Ti8Pt (No. 139) | GGA-PBEsol | volume 16 Å³ per atom
In2Sc3Ga2As7 (No. 107) | GGA-PBEsol | volume 21 Å³ per atom